{"compound": "diamond-cubic germanium", "system": "N at a substitutional site (N_Ge), at the measured lattice, charge 0, spin 1/2, about C3v symmetry, nucleus: Ge with 4 Ge at 2.45 to 2.48 Å, 4.21 Å from the atom with the most spin, mean of 3 alike", "method": "hybrid DFT (HSE06)", "remark": "probably depends on the cell's size; sensitive to the k-mesh; rough, as it's sensitive to the k-mesh; the isotropic part lacks core polarization", "a_iso(⁷³Ge) [MHz]": -3.27, "uniaxial part (A∥ − A_iso)/2 of the Ge-73 hyperfine tensor [MHz]": -0.51}
{"compound": "rutile germanium dioxide", "system": "Ge vacancy (V_Ge), charge -2, spin 1, about Ci symmetry, nucleus: Ge with 6 O at 1.85 to 1.90 Å, 1.9 Å from the atom with the most spin, mean of 2 alike", "method": "r2SCAN on HSE06 geometries", "remark": "the isotropic part lacks core polarization", "a_iso(⁷³Ge) [MHz]": 5.74, "uniaxial part (A∥ − A_iso)/2 of the Ge-73 hyperfine tensor [MHz]": -0.13}
{"compound": "zinc-blende Si0.5Ge0.5", "space_group": "F-43m", "system": "C-H pair (C_Si–H_i), an ordered alloy, charge 0, spin 1/2, about C3v symmetry, nucleus: Ge with 1 H at 2.16 Å and 3 Si at 2.35 Å, with the most spin", "method": "r2SCAN on HSE06 geometries", "remark": "the isotropic part lacks core polarization", "a_iso(⁷³Ge) [MHz]": -40.7, "uniaxial part (A∥ − A_iso)/2 of the Ge-73 hyperfine tensor [MHz]": -26.7}
{"compound": "α-quartz silica", "system": "Ge-N pair (Ge_Si–N_O), charge +1, spin 1, about C1 symmetry, nucleus: Ge with 3 O at 1.70 to 1.71 Å and 1 N at 1.90 Å, part of the defect, 1.9 Å from the atom with the most spin", "method": "DD-PBE0 on HSE06 geometries", "remark": "the isotropic part lacks core polarization", "a_iso(⁷³Ge) [MHz]": 10.4, "uniaxial part (A∥ − A_iso)/2 of the Ge-73 hyperfine tensor [MHz]": 0.47}
{"compound": "monoclinic zirconia", "system": "Ge atom occupying a Zr lattice site (Ge_Zr), charge -1, spin 1/2, about C1 symmetry, nucleus: Ge with 3 O at 1.84 to 1.87 Å, part of the defect and with the most spin", "method": "PBEsol on HSE06 geometries", "remark": "this charge is never the stable one; the isotropic part lacks core polarization", "a_iso(⁷³Ge) [MHz]": -949, "uniaxial part (A∥ − A_iso)/2 of the Ge-73 hyperfine tensor [MHz]": -12.9}
{"compound": "β-silicon nitride", "system": "Ge-vacancy pair (Ge_Si–V_N), charge 0, spin 1/2, on the N site with 3 Si at a mean 1.73 Å, about Cs symmetry, nucleus: Ge with 3 N at 1.90 to 1.95 Å, part of the defect, 2.71 Å from the atom with the most spin", "method": "r2SCAN on HSE06 geometries", "remark": "the isotropic part lacks core polarization", "a_iso(⁷³Ge) [MHz]": 74.8, "uniaxial part (A∥ − A_iso)/2 of the Ge-73 hyperfine tensor [MHz]": -5.60}
{"compound": "HfSiO4", "space_group": "I41/amd", "system": "Ge on Hf's site, charge -1, spin 1/2, about C2v symmetry, nucleus: Ge with 6 O at 2.07 to 2.20 Å, part of the defect and with the most spin", "method": "PBEsol on HSE06 geometries", "remark": "this charge is never the stable one; the isotropic part lacks core polarization", "a_iso(⁷³Ge) [MHz]": -1455, "uniaxial part (A∥ − A_iso)/2 of the Ge-73 hyperfine tensor [MHz]": -2.77}
{"compound": "Si2N2O", "space_group": "Cmc21", "system": "Ge on Si's site, charge -1, spin 1/2, about C1 symmetry, nucleus: Ge with 1 O at 1.89 Å and 3 N at 1.89 to 1.95 Å, part of the defect and with the most spin", "method": "PBEsol on HSE06 geometries", "remark": "this charge is never the stable one; the isotropic part lacks core polarization", "a_iso(⁷³Ge) [MHz]": -737, "uniaxial part (A∥ − A_iso)/2 of the Ge-73 hyperfine tensor [MHz]": -8.69}
{"compound": "diamond cubic silicon", "space_group": "Fd-3m", "system": "Ge-vacancy pair (Ge_Si–V_Si), charge -1, spin 3/2, about C3v symmetry, nucleus: Ge with 3 Si at 2.44 Å, part of the defect, 3.43 Å from the atom with the most spin", "method": "r2SCAN on HSE06 geometries", "remark": "the ground state is unsure; the isotropic part lacks core polarization", "a_iso(⁷³Ge) [MHz]": -91.6, "uniaxial part (A∥ − A_iso)/2 of the Ge-73 hyperfine tensor [MHz]": -3.72}
{"compound": "beta-gallium oxide", "space_group": "C2/m", "system": "Ge-vacancy pair (Ge_Ga–V_Ga), charge -1, spin 1/2, on the Ga site with 4 O at a mean 1.84 Å and the Ga site with 4 O at a mean 1.84 Å, about Cs symmetry, nucleus: Ge with 6 O at 1.84 to 1.95 Å, part of the defect, 3.82 Å from the atom with the most spin", "method": "hybrid DFT (HSE06)", "remark": "this charge is never the stable one; the isotropic part lacks core polarization", "a_iso(⁷³Ge) [MHz]": 0.24, "uniaxial part (A∥ − A_iso)/2 of the Ge-73 hyperfine tensor [MHz]": -0.05}
{"compound": "ordered Hf0.5Zr0.5O2", "space_group": "Pc", "system": "Ge atom occupying a Hf lattice site (Ge_Hf), polar orthorhombic phase, Hf and Zr in alternate (001) planes, charge -1, spin 1/2, about C1 symmetry, nucleus: Ge with 3 O at 1.85 to 1.93 Å, part of the defect and with the most spin", "method": "hybrid DFT (HSE06)", "remark": "this charge is never the stable one; the isotropic part lacks core polarization", "a_iso(⁷³Ge) [MHz]": -1127, "uniaxial part (A∥ − A_iso)/2 of the Ge-73 hyperfine tensor [MHz]": -13.4}
{"compound": "wurtzite aluminum nitride", "space_group": "P6_3mc", "system": "Ge atom occupying a N lattice site (Ge_N), charge +1, spin 1, about Cs symmetry, nucleus: Ge with 4 Al at 2.28 to 2.42 Å, part of the defect and with the most spin", "method": "PBEsol on HSE06 geometries", "remark": "the isotropic part lacks core polarization", "a_iso(⁷³Ge) [MHz]": -1.31, "uniaxial part (A∥ − A_iso)/2 of the Ge-73 hyperfine tensor [MHz]": 15.2}